compound & system & method & remark & enthalpy relative to the separated reactants at 298 K [kJ/mol] \\
\hline
the product complex of the gas-phase protolysis Ir(EtCp)(cod) + N2H4 → Ir(NH2NH)(cod) + EtCpH & singlet; EtCpH: 1-ethylcyclopentadiene, cod: 1,5-cyclooctadiene & r2SCAN-D4//ωB97X-D3(BJ) & not checked against measurements & 36.4 \\
pre-reaction complex of the gas-phase insertion MoO$_2$Br$_2$ + SiF$_2$ → MoO$_2$(SiBrF$_2$)Br & calculated as a singlet & r2SCAN-D4//ωB97X-D3(BJ) & not checked against measurements & -37.3 \\
reactant complex of the gas-phase ligand exchange Ru(C2H5)Cp(CO)2 + AlCl3 → RuCpCl(CO)2 + Al(C2H5)Cl2 & calculated as a singlet & r2SCAN-D4//ωB97X-D3(BJ) & not checked against measurements & -68.9 \\
the reactant complex of the gas-phase abstraction Al(CH3)2Cl + SiCl3 → Al(CH3)2 + SiCl4 & doublet & PBE0-D3(BJ)//ωB97X-D3(BJ) & not checked against measurements & -36.9 \\
intermediate species in the vapor-phase ligand exchange of MoI$_4$ with AlH$_3$ producing MoHI$_3$ and AlH$_2$I & triplet, with both the old and the new bonds, off the path & PW6B95-D3(BJ)//ωB97X-D3(BJ) & not checked against measurements & -110.5 \\
reactant complex of the gas-phase ligand exchange Al(CH3CH(CH3)O)(CH3)2 + AlH3 → AlH(CH3)2 + AlH2(CH3CH(CH3)O) & calculated as a singlet & PBE0-D3(BJ)//ωB97X-D3(BJ) & not checked against measurements & -115.2 \\
reactant-side complex (gas-phase oxidative addition, Co(CO)$_3$ + CH$_3$CH$_2$I → Co(C$_2$H$_5$)I(CO)$_3$) & spin doublet & PW6B95-D3(BJ)//ωB97X-D3(BJ) & not checked against measurements & -51.8 \\
the product complex of the gas-phase silylation Pt(acac)2 + Si2H6 → Pt(SiH3)(acac) + SiH3OC(CH3)(CHC(CH3)(O)) & singlet; acac: acetylacetonate & PW6B95-D3(BJ)//ωB97X-D3(BJ) & not checked against measurements & -106.7 \\
intermediate species in the vapor-phase ligand exchange of WF$_6$ with BCl$_3$ producing WClF$_5$ and BCl$_2$F & spin multiplicity 1, containing both the breaking and the forming bonds & ωB97M-V//ωB97X-D3(BJ) & not checked against measurements & 57.3 \\
the product complex of the gas-phase protolysis IrCp(CO)2 + HCl → IrCl(CO)2 + CpH & singlet & PW6B95-D3(BJ)//ωB97X-D3(BJ) & not checked against measurements & -17.5 \\
intermediate species in the vapor-phase ligand exchange of RhF$_6$ with SiH$_2$Cl$_2$ producing RhClF$_5$ and SiH$_2$ClF & quartet, whose only reacting bonds are the old Rh-F and the new Si-F, off the path & PBE0-D3(BJ)//ωB97X-D3(BJ) & not checked against measurements & -67.2 \\
reactant complex of the gas-phase reaction Ru(C2H5)Cp(CO) + SiF(OH)(OSiH3)2 → RuH(OSiF(OSiH3)2)(C2H5)Cp(CO) & singlet; second reactant: a molecular model of a silanol beside a fluoride; surface modeled: silica & PBE0-D3(BJ)//ωB97X-D3(BJ) & not checked against measurements & -43.1 \\
the reactant complex of the gas-phase reaction Mo(CO)5 + SiH3OH → MoH(OSiH3)(CO)5 & singlet; second reactant: a molecular model of a lone silanol, in its smallest model; surface modeled: silica & PW6B95-D3(BJ)//ωB97X-D3(BJ) & not checked against measurements & -76.0 \\
intermediate along the IrCl(CO)$_3$ + Si$_2$H$_6$ → Ir(SiH$_3$)(CO)$_3$ + SiH$_3$Cl silylation pathway in the gas phase & singlet, whose only reacting bonds are the old Ir-Cl and the new Ir-Si, off the path & PW6B95-D3(BJ)//ωB97X-D3(BJ) & not checked against measurements & -85.6 \\
the reactant complex of the gas-phase silylation CuI + Si2H6 → Cu(SiH3) + SiH3I & singlet & PBE0-D3(BJ)//ωB97X-D3(BJ) & not checked against measurements & -99.9 \\
reactant complex of the gas-phase oxidative addition Ru(dmbd)(CO)2 + HI → RuH(dmbd)I(CO)2 & singlet; dmbd: 2,3-dimethylbutadiene & PW6B95-D3(BJ)//ωB97X-D3(BJ) & not checked against measurements & -62.5 \\